First-principles data

WS2, As substituting for S in a sheet, 7.14% As / DFT-PBE / thickness between the outermost atoms 3.364 Å / mean dopant-site bond length (CN = 3) 2.578 Å / relative variation of the area per atom 1.126 %
NiSi(010) (#59), film thickness 11.4 Å / DFT-r2SCAN / surface energy 1.78 J m-2
Co₂CeSi₂(100) (#139), film thickness 3.9 Å / DFT-PBE (remark: doubtful) / near-Fermi-level density of states (DOS, window half-width ≈ 0.2 eV) 0.592 states/eV per atom
A-type Sc₂O₃(0001), film thickness 16.6 Å / DFT-PBE / valence band maximum below the vacuum level 6.98 eV